First-principles data

According to PET-OMAD-S (machine-learned potential), tetragonal Y₂InGa₂N₅ [I4mm, No. 107] has a formation energy of -0.72 eV per atom. At the r2SCAN level, tetragonal TaRu [P4/nmm, No. 129] shows a formation energy of -0.21 eV per atom. According to RPA@r2SCAN, tetragonal Mo₄NbN₄ [I4/m, No. 87] has a formation energy of -0.42 eV per atom. At the PBEsol level, K2CdSiTe4 [I-42m] shows a formation energy of -0.59 eV per atom.